DFT results

PBEsol (partly with r2SCAN force constants) + T-matrix and Boltzmann transport run on indium gallium zinc oxide (ZnInGaO4) [R3m, No. 160], B_In defect, ordered model, neutral, B relaxed off the site, like an interstitial beside a vacancy, 1e20 defects/cm³, 300 K, relaxation-time approximation (remark: the same calculation in r2SCAN missed its lab check; the real, disordered material conducts heat much less well) finished: phonon mean free path (below which 50% of the heat is carried) = 200 nm